Calculated properties

compound; space group; system; experiment; method; result
Zr₃CN₂; Immm; (0 1 0) facet, slab thickness = 6.9 Å; -; LDA; density of states within about 0.2 eV of the Fermi level 0.296 states/eV per atom
Ge; I41/amd; neutral Ge vacancy, under +0.5% of biaxial strain in the (001) plane, 32-atom cell, from the pure elements; Ge (Fd-3m): vacancy formation energy = 192.9 kJ/mol; Tersoff (force field); defect formation energy 3.56 eV
B2CTe; R3m; Se substituting for Te, 1 in 7; -; PBE; density of states within about 0.4 eV of the Fermi level 0.205 states/eV per atom
barite-type KO₄Cl; -; (0 0 1) facet, slab thickness = 11.2 Å; -; PET-OMAD-S (machine-learned potential); surface energy 0.11 J/m2